At the PBE+D3 level, a neutral Ge-on-S antisite in a sheet of GeS (32-atom cell, S-rich) (remark: doubtful: it includes the strain energy of another functional's geometry) shows a defect formation energy of 2.8 eV.

At the MACE-MPA-0 (machine-learned potential) level, a neutral Na vacancy in NaAlI4 in Pnma (24-atom cell, from the pure elements) shows a defect formation energy of 2.7 eV.